VW$_{2}$NbSi$_{8}$ in P4/mmm, tetragonal by r²SCAN -> resistivity at 300 K 17.4 μΩ cm
Ge4SSeTe2 in R3m, at 1.5 GPa by PET-MAD-S 1.6 (machine-learned potential) -> lowest optical phonon at the zone centre (negative if imaginary) 51.03 cm⁻¹
CsGeF$_{3}$ in R3c, rhombohedral by DD-r2SCANH+SOC -> calculated band gap 7.70 eV
CaMn$_{2}$As$_{2}$ in P-3m1, trigonal, +1% (0001) biaxial strain by r²SCAN (remark: not the ground state) -> magnetic moment 1.97 μB/atom
Al4BAs3Sb2 in R3m by LDA (remark: doubtful: it includes the strain energy of another functional's geometry) -> formation energy -0.02 eV/atom
HgCd4STe4 in R3m, +1.6% biaxial strain in the (0001) plane by r²SCAN -> volume 33.8 Å³/atom
SrCuSi in P6$_{3}$/mmc, hexagonal by HISS -> lowest optical phonon at the zone centre (negative if imaginary) 83.61 cm⁻¹
RbCO3 in R-3c, -3.6% biaxial strain in the (11-20) plane by PET-OMat-S (machine-learned potential) (remark: doubtful: the result may have an error that comes from the set-up or the analysis; without LO-TO splitting) -> highest zone-center phonon 1374 cm-1